{"formula": "Ta2WPtSe8 (tantalum tungsten platinum selenide)", "sg": "P3m1, No. 156", "xc": "PBE+D3(BJ)", "electronic density of states near the Fermi level (within about 0.4 eV) [states/eV per atom]": 0.516}
{"formula": "Fe3Pt2Ni intermetallic", "sg": "P4/mmm, No. 123", "xc": "DFT (PBEsol)", "remark": "not the ground state", "calculated energy band gap [eV]": 0.00}
{"formula": "Pb2FeNbO6 (lead iron niobium oxide)", "sg": "P4/mmm, No. 123", "case": "-2.4% isotropic strain within the (001) plane", "xc": "DFT (PBE)", "remark": "not the ground state", "magnetic moment per atom [μB per atom]": 0.38}
{"formula": "LiScF4", "sg": "R-3m", "case": "at 5 GPa", "xc": "PET-OMat-S (machine-learned potential)", "atomic volume [Å³ per atom]": 10.7}
{"formula": "kagome LuMn6Sn6", "sg": "P6/mmm, No. 191", "case": "ferromagnetic", "xc": "DFT (PBE)", "calculated energy band gap [eV]": 0.00}
{"formula": "MgZnO2 (magnesium zinc oxide)", "sg": "C2/m, No. 12", "case": "at a pressure of 5 GPa", "xc": "SevenNet-0 (machine-learned potential)", "atomic volume [Å³ per atom]": 9.6}
{"formula": "BaCaZr2O6 (barium calcium zirconium oxide)", "sg": "I-42m, No. 121", "xc": "MACE-MPA-0 (machine-learned potential)", "remark": "without LO-TO splitting", "ω_max(Γ) [cm^-1]": 745}
{"formula": "LiAuSb (lithium gold antimonide)", "sg": "P-43m, No. 215", "xc": "DFT (PBEsol)", "remark": "doubtful: it includes the strain energy of another functional's geometry", "formation enthalpy [eV atom⁻¹]": -0.21}